DFT results

UPdIn [P-62m], (10-10) surface, 6.2 Å film by r2SCAN+SOC -> density of states within about 0.2 eV of the Fermi energy 0.995 states/eV per atom, largest local spin magnetic moment μ_spin 2.778 μB, largest single-atom μ_orb (magnitude) 1.364 μB
TaNbWMo [P4mm] by PBEsol -> density of states within about 0.2 eV of the Fermi energy 0.613 states/eV per atom, mean Fermi speed 7.173 10⁵ m/s, modulus of rigidity (Hill average) 86.89 GPa, Young's modulus (Voigt–Reuss–Hill average) 233.4 GPa, elastic stiffness c11 409.4 GPa, elastic stiffness c12 170.0 GPa [observed: TaNbWMo (Im-3m): Young's modulus = 220 GPa]
NbCoAl5 [P4/mmm, tetragonal], neutral niobium antisite on the cobalt site (Nb(Co)), 28-site supercell by r2SCAN+rVV10 -> density of states within about 0.4 eV of the Fermi energy 0.482 states/eV per atom
Ca2ScRh7P3 [I-4m2, tetragonal], titanium at the calcium position (Ti(Ca)), sublattice concentration 1/4 by r2SCAN -> density of states within about 0.4 eV of the Fermi energy 0.576 states/eV per atom
ScPtGe [Pnma, orthorhombic] by HSE06 -> calculated electronic band gap 0.00 eV
Sr4AuN2I [R-3m, rhombohedral], neutral gold monovacancy (V(Au)), 32-atom cell, chemical potentials of the pure elements by PBEsol -> formation energy E_f 0.49 eV
IrPt7 [Fm-3m, cubic], neutral iridium antisite on the platinum site (Ir(Pt)) (next to 2 Ir and 10 Pt), 32-site supercell by r2SCAN+SOC -> density of states within about 0.4 eV of the Fermi energy 1.346 states/eV per atom
YbRu2Ge2 [I4/mmm, tetragonal], neutral ytterbium monovacancy (V(Yb)), 25-atom cell, chemical potentials of the pure elements by AM05 (remark: doubtful: it includes the strain energy of another functional's geometry) -> formation energy E_f 4.18 eV
CdI2, neutral Cd vacancy in a sheet, 36-atom cell by PBEsol (remark: doubtful: the moment doesn't fit the electron count, so bands are partly filled on this k-mesh) -> calculated maximum gap around the Fermi energy 2.385 eV, calculated gap between the highest occupied and lowest unoccupied levels 0.000 eV
TaV3Ga2C2 [P3m1, trigonal] by HSE06 (remark: doubtful: it includes the strain energy of another functional's geometry) -> E_form -0.62 eV atom⁻¹
NiGeO3 [R-3] by r2SCAN+rVV10 -> total magnetic moment per atom 0.40 Bohr magnetons per atom
BaSr4Ca4 [I4/mmm, tetragonal], lanthanum at the strontium position (La(Sr)), sublattice concentration 1/12 by r2SCAN-L -> density of states within about 0.4 eV of the Fermi energy 1.369 states/eV per atom
FeAl2B2 [P4/mbm, tetragonal], neutral aluminum monovacancy (V(Al)), 40-site supercell by HSE06 -> density of states within about 0.4 eV of the Fermi energy 0.196 states/eV per atom, electron spin polarization in an energy window around EF -27.61 %, M_tot per cell 10.53 μB, largest local spin magnetic moment μ_spin 1.711 μB
NaHgF3(11-20) surface [R3c, rhombohedral], 5.9 Å slab by HSE06 -> average nearest-neighbor distance ⟨dNN⟩ 2.162 angstrom, film thickness measured between the outermost atomic centers 4.831 angstrom, minimum atomic pair distance r_min 2.028 angstrom
Y4CSn2(100) surface [I4/mmm, tetragonal], 9.5 Å slab by PBEsol -> surface energy per unit area 1.19 J/m2
V6PtIn [Pm-3], Au substituting for Pt, 1 in 4 by HSE06 -> substitutional energy 1.84 eV
AgCuAl2S4(100) surface [I-42m, tetragonal], 10.6 Å slab by HSE06 (remark: doubtful: it includes the strain energy of another functional's geometry) -> surface energy per unit area 1.16 J/m2
MoIr4Cu3Al4(100) surface [C2, monoclinic], 8.1 Å slab by HSE06 -> work function 4.69 eV
scandium(III) sulfide [C2/c, monoclinic], phosphorus at the sulfur position (P(S)) (site 1 of 2), sublattice concentration 1/30 by r2SCAN -> M_tot per cell 1 μB
CuSnBiTe3(100) surface [P2_1/m, monoclinic], 9.0 Å slab by BEEF-vdW -> density of states within about 0.2 eV of the Fermi energy 0.217 states/eV per atom
HgInPSe [R3m], (11-20) surface, 12.6 Å film by HSE06 -> surface energy per unit area 0.39 J/m2
Pr2NBi [P4/nmm, tetragonal] by EV93 -> total magnetic moment per atom 1.00 Bohr magnetons per atom
MgNi2In(10-10) surface [P6_3/mmc, hexagonal], 7.4 Å slab by LDA (remark: doubtful) -> density of states within about 0.2 eV of the Fermi energy 0.691 states/eV per atom
Ti3MoCo2Si3(010) surface [Amm2, orthorhombic], 10.7 Å slab by optPBE-vdW -> calculated electronic band gap 0.00 eV
Co2Pt5Ni3(100) surface [C2/m, monoclinic], 16.3 Å slab by r2SCAN -> work function 4.66 eV
V12Al3Ge [Pmmm], neutral V-on-Al antisite (site 2 of 2), 32-atom cell by r2SCAN -> average outward relaxation of the first-neighbor shell around the defect -0.028 angstrom, greatest distance moved by any host atom 0.066 angstrom
KLiMgO2 [C2/m] by MACE-MPA-0+D3(BJ) (machine-learned potential) -> E_form -2.16 eV atom⁻¹
spinel magnesium orthosilicate, lead at the magnesium position (Pb(Mg)), sublattice concentration 1/8 by HSE06 -> lattice parameter a 8.261 angstrom, average distance from the dopant site to its 6 nearest neighbors 2.344 angstrom, volume change per atom 7.644 %
Ti2Co [Fd-3m, cubic] by LDA -> density of states within about 0.4 eV of the Fermi energy 1.325 states/eV per atom
Cu5O8 [F-43m, cubic] by r2SCAN (remark: doubtful) -> elastic stiffness c44 52.57 GPa, largest local spin magnetic moment μ_spin 0.736 μB, νH 0.371, longitudinal sound velocity vl (polycrystalline) 5.797 km s⁻¹, transverse elastic wave velocity in the polycrystal 2.625 km s⁻¹, Debye temperature ΘD from the average sound velocity 402.8 K
Zn2Si2As3Sb [C2, monoclinic], selenium at the antimony position (Se(Sb)), sublattice concentration 1/4 by HSE06 (remark: doubtful: it includes the strain energy of another functional's geometry) -> substitutional energy 0.24 eV
SrMo2Si2C [P4/mmm], P substituting for C, 1 in 4 by LDA (remark: doubtful: it includes the strain energy of another functional's geometry) -> substitutional energy 0.09 eV